1. rutile TiO2 with 2 Ti replaced by Ga and 1 by W in a supercell of 8 formula units, most stable of the configurations tested, unstressed, C2 space group: r2SCAN+rVV10 (remark: not checked against measurements) share of O in the valence band edge 0.98, share of Ti in the conduction band edge 0.51, share of W in the conduction band edge 0.31, share of O in the conduction band edge 0.14
2. perovskite SrTiO3, (111) film clamped to the lattice of SrVO3, space group P-1: r2SCAN+rVV10 (remark: not checked against measurements) share of O in the valence band edge 0.97, share of Ti in the conduction band edge 0.93
3. rutile TiO2, (101) film at 0% biaxial strain, space group P42/mnm: r2SCAN+rVV10 (remark: not checked against measurements) share of O in the valence band edge 0.97, share of Ti in the conduction band edge 0.96
4. anatase TiO2 with 1 Dy for Ti and 1 interstitial H in 8 formula units, lowest arrangement found, stress-free, space group P1: r2SCAN+rVV10 (remark: not checked against measurements; 4f levels left out) share of O in the valence band edge 0.96, share of Ti in the conduction band edge 0.97
5. (La, Al) co-substituted perovskite SrTiO3 (1 La on Sr sites and 1 Al on Ti sites per 4 formula units), most stable candidate in the search, 0% biaxially strained (111) layer with P1 symmetry: r2SCAN+rVV10 (remark: not checked against measurements; for one orientation of the dopants) share of O in the valence band edge 0.97, share of Ti in the conduction band edge 0.96
6. (La, Al) co-substituted perovskite CaTiO3 (6 La on Ca sites and 6 Al on Ti sites per 8 formula units), one quasi-random cell, stress-free, space group Amm2: r2SCAN+rVV10 (remark: not checked against measurements) share of O in the valence band edge 0.95, share of Ti in the conduction band edge 0.81, share of O in the conduction band edge 0.15
7. Ruddlesden-Popper Sr2HfO4, (001) film at -2% biaxial strain, space group Pbca: r2SCAN+rVV10 (remark: not checked against measurements) share of O in the valence band edge 0.93, share of Sr in the valence band edge 0.05, share of Sr in the conduction band edge 0.61, share of O in the conduction band edge 0.22, share of Hf in the conduction band edge 0.17